{"compound": "MnRh2Ga4", "space_group": "P4/mmm", "method": "DFT (PBEsol)", "magnetization M [Bohr magnetons per atom]": 0.00}
{"compound": "ordered Ta0.5Nb0.5Co3", "space_group": "Pmm2, no. 25", "method": "r2SCAN meta-GGA", "magnetization M [Bohr magnetons per atom]": 0.84}
{"compound": "U2NBiSe2", "space_group": "P-4m2", "method": "PBEsol+SOC", "magnetization M [Bohr magnetons per atom]": 0.63}
{"compound": "Cr5Ir", "space_group": "P4/mmm", "system": "+3% biaxial strain in the (001) plane", "method": "OFR2", "remark": "doubtful", "magnetization M [Bohr magnetons per atom]": 0.40}